First-principles data

At the DFT-PBEsol level, SrPbF4 (P4/mmm) shows an E_f of -3.13 eV per atom.
At the PBE+D3(BJ) level, BiVSe2Te2 (P2/m, No. 10) shows a volume per atom of 26.3 A^3/atom.
According to DFT-PBEsol, In3AlSb4 (R3m) has a unit cell dimension a of 4.551 Å, a unit-cell parameter c of 89.03 Å, a mass per unit volume of 5.356 g/cm³, a nearest-neighbor distance averaged over all atoms of 2.761 Å, a smallest first-neighbour distance of antimony of 2.668 Å and a d_max from Sb to its first coordination shell of 2.830 Å.
According to DFT (r2SCAN), lanthanum aluminium oxide (Imma, No. 74) has a unit cell dimension a of 5.355 Å, a length of lattice vector b of 7.565 Å, a unit-cell parameter c of 5.370 Å, a mass per unit volume of 6.529 g/cm³, a nearest-neighbor distance averaged over all atoms of 2.020 Å and a smallest first-neighbour distance of oxygen of 1.901 Å. When LaAlO3 (rhombohedral perovskite, R-3c) is measured, the density is 6.51 g/cm³.
At the MACE-MPA-0 (machine-learned potential) level, B2 MnRh shows an aggregate compressional wave velocity V_P of 5.650 km/s, a polycrystalline shear wave velocity of 2.896 km/s and a θ_D from the mean sound velocity of 399.2 K.
At the DFT-PBE level, GaSc2H9 (P-3m1, No. 164) shows an E_f of -0.01 eV per atom.
According to DFT-PBE, K5AgS3 (P-62m, No. 189) (+1.5% biaxial strain in the (0001) plane, other dimensions held) (remark: doubtful) has a hole eff. mass (directional harmonic avg.) of 4.751 m_e.
According to hybrid DFT (HSE06), pyrochlore lutetium dititanate (-3% biaxial strain in the (001) plane, other dimensions held) has a calculated direct gap E_g,dir of 3.998 eV.
At the DFT-PBEsol level, InGaAlP3 (P3m1, No. 156) (on the lattice of InGaAlAs3) shows a calculated direct gap E_g,dir of 0.586 eV.
At the PET-MAD-S 1.6 (machine-learned potential) level, ordered Ga0.5Al0.5N (P3m1, No. 156) shows a lowest optical phonon frequency at Γ (imaginary shown as negative) of 190.6 1/cm.
According to DFT-PBEsol, MgZn3Se2Te2 (Pm, No. 6) (remark: doubtful) has a hole eff. mass (directional harmonic avg.) of 0.505 m_e.
According to DFT-PBE, Cr13In6Ga7 (R-3m, No. 166) has a unit cell dimension a of 13.41 Å and a unit-cell parameter c of 8.146 Å.
At the DFT-PBEsol level, a sheet of Nb2CO2 shows an electronic DOS in a window of about ±0.2 eV centered on the Fermi energy of 0.198 states/eV per atom.
According to PET-OMat-S (machine-learned potential), cubic rubidium triiodoplumbate has a lowest optical phonon frequency at Γ (imaginary shown as negative) of -28.25 1/cm.
At the GFN1-xTB (tight binding) level, gallium monoarsenide (+3% biaxial strain in the (001) plane, other dimensions held) shows a lowest optical phonon frequency at Γ (imaginary shown as negative) of 189.9 1/cm.
According to DFT (LDA), famatinite-type Cu3AsSe4 (at 6 GPa) has a volume per atom of 19.1 A^3/atom.